At the transition-state theory on r²SCAN+rVV10 (no better than guessing on published processes) level, the initial uptake of SiH4 with no inhibitor on bare Si(100), with buckled dimers (p(2×2)) versus amorphous SiO2 with 4.1 OH per nm² (precursor at 10 Pa) (remark: this method missed its lab check on sticking probabilities; first steps on ideal surfaces, not a film's selectivity; one patch of a glass that a learned potential made; the slab has a lower form; this approach missed its lab check on selectivity) shows a log10 R_uptake(bare Si) − log10 R_uptake(SiO2) at 400 °C of 9.9, a log10 R_uptake(bare Si) − log10 R_uptake(SiO2) at 500 °C of 8.7 and a log10 R_uptake(bare Si) − log10 R_uptake(SiO2) at 600 °C of 7.0.